Computed values

We ran a fit to the RPA's screening (on r2SCAN's bands) on Li2SnN2 (P-3m1, No. 164) and found that its inverse screening length is 1.37 Å⁻¹.

When MgHfF6 (Fm-3m, No. 225) is calculated with a fit to the RPA's screening (on r2SCAN's bands), the inverse screening length is 1.39 Å⁻¹.

When Sr2HfO4 (P2_1/c, No. 14) is calculated with a fit to the RPA's screening (on r2SCAN's bands), the inverse screening length is 1.39 Å⁻¹.

We ran a fit to the RPA's screening (on r2SCAN's bands) on Li2Mg3Te4 (P-43m, No. 215) and found that its inverse screening length is 1.10 Å⁻¹.

We ran a fit to the RPA's screening (on r2SCAN's bands) on CsCl-type CsAu (Pm-3m) and found that its inverse screening length is 1.15 Å⁻¹.

When ordered Na2.5Li0.5Sb (P-4m2, No. 115) is calculated with a fit to the RPA's screening (on r2SCAN's bands), the inverse screening length is 1.02 Å⁻¹.

When NaCd4P3 (R-3m) is calculated with a fit to the RPA's screening (on r2SCAN's bands), the inverse screening length is 1.20 Å⁻¹.

We ran a fit to the RPA's screening (on r2SCAN's bands) on CaB2S4 (I-4, No. 82) and found that its inverse screening length is 1.32 Å⁻¹.

When Lu2MoO4(SeO3)2 (P-1, No. 2) is calculated with a fit to the RPA's screening (on r2SCAN's bands), the inverse screening length is 1.42 Å⁻¹.

We ran a fit to the RPA's screening (on r2SCAN's bands) on Pb3Zn3WO6(PO4)2 (P321) and found that its inverse screening length is 1.33 Å⁻¹.

We ran a fit to the RPA's screening (on r2SCAN's bands) on Sr3Ga2P4 (C2/c, No. 15) and found that its inverse screening length is 1.21 Å⁻¹.

We ran a fit to the RPA's screening (on r2SCAN's bands) on BeGeF4 (P2_1/m, No. 11) and found that its inverse screening length is 1.32 Å⁻¹.